clean W(110) surface, Mo(CO)6 adsorbed on a full inhibitor layer of benzenethiol (bound by PhSH → C6H5S* + ½ H2; 2.0 per nm²), less one molecule per cell,, 1.48 nm² cell
functional: transition-state theory on r2SCAN+rVV10
remark: not checked against measurements; the adsorbed molecule has taken so much charge that it has all but reacted; with estimated vibrations
Arrhenius activation energy E_a,des for desorption of the intact molecule, T = 250 °C: 5.53 eV
log₁₀ of the Arrhenius prefactor for desorption of the intact molecule, in s⁻¹, at 250 °C: 19.5
log10 of the rate constant for non-dissociative desorption in s⁻¹ at 150 °C: -46.4
log10 of the rate constant for non-dissociative desorption in s⁻¹ at 250 °C: -33.7
log10 of the rate constant for non-dissociative desorption in s⁻¹ at 350 °C: -25.2